| compound | space group | method | formation energy from the elements [eV/atom] |
|---|---|---|---|
| C26H36N2O4 | P-1 | r²SCAN+rVV10 | -0.19 |
| AuTl2 | I4/mcm | r²SCAN | -0.04 |